Within vdW-DF2, WO2Cl2 adsorbed on bare Cu(111) (coverage 1.14 per nm², intact) (remark: at best metastable, as a reacted form is lower in r2SCAN+rVV10) is found to have a shortest bond from adsorbate O to surface Cu of 2.24 Å. The band of the antisymmetric C-H stretch of CH3 bonded to N (the lower in wavenumber of 2 such; 4 modes per cell) at the reacting site after the step O-H* + Hf(NEtMe)4 → O-Hf(NEtMe)3* + HNEtMe on Si(100)-(2×1):H,OH (one of each per dimer, OH at the same end of every dimer in a row) (in-plane cell area of 1.2 nm²) was studied in PBEsol (remark: not checked against measurements; the product may have lower forms; rough, from few k-points), where its infrared intensity (per cell, summed over both in-plane directions) equals 150 km/mol.